Computed values

compound & symmetry & case & measured & theory & result \\
\hline
NaMn₂F₆ & P321 & - & - & PBE+U & formation energy -2.90 eV per atom \\
Ag₂TaNbO₆ & R3 & biaxially strained by +3% in the (0001) plane & - & PBE & volume 13.0 Å³ per atom \\
InGaP2 & Pmc21 & Pm order with 67% unlike pairs & - & GFN1-xTB (tight binding) & energy relative to the P3m1 order -17.08 meV/atom \\
rock-salt SiC & Fm-3m & - & SiC (phase not stated): density = 3.217 g/cm³ (298 K) & PBEsol & lattice constant a 4.037 Å; density 4.048 g/cm³; mean distance to the nearest neighbour 2.018 Å; shortest distance from Si to its first shell of neighbours 2.018 Å; longest distance from Si to its first shell of neighbours 2.018 Å \\
GaAl₃P₂As₂ & Pm & +1.6% uniaxial deformation along [001] & - & GLLB-SC & electron effective mass 0.29 electron masses \\
V₂WC₃ & I4/mmm & - & - & PBE & formation energy -0.27 eV per atom \\
RbFeTe₂ & C2/c & (100) in-plane biaxial strain of +1.5%, no out-of-plane cell relaxation & - & PBE & magnetic moment 0.00 μB per atom \\
ZrMoN₂ & P6̄m2 & biaxially strained by +1% in the (101̄0) plane & - & r2SCAN & lattice constant c 5.756 Å; density 8.039 g/cm³; mean distance to the nearest neighbour 2.188 Å; shortest distance from Mo to its first shell of neighbours 2.140 Å; longest distance from Mo to its first shell of neighbours 2.155 Å; strain normal to the (10-10) plane -0.777 % \\
cubic CsO4Cl & F-43m & +0.5% uniaxial strain along [110] & - & r2SCAN & electron effective mass 0.57 electron masses \\
8H-ZnS & - & initial structure: P63mc, variant 1 & band gap = 3.83 eV (8H) & TPSS & calculated band gap 2.43 eV \\
Sn₂Si₄C₅Ge & P3m1 & biaxially strained by +3% in the (0001) plane & - & PBE & lattice constant a 3.482 Å; lattice constant c 16.84 Å; density 4.532 g/cm³; mean distance to the nearest neighbour 2.000 Å; shortest distance from Si to its first shell of neighbours 1.893 Å; longest distance from Si to its first shell of neighbours 2.091 Å \\
SnF₂Br₂ & Cmmm & biaxially strained by +2.4% in the (010) plane & - & PET-OMAD-S+D3(BJ) (machine-learned potential) & lowest optical phonon at the zone centre (negative if imaginary) 44.60 cm⁻¹ \\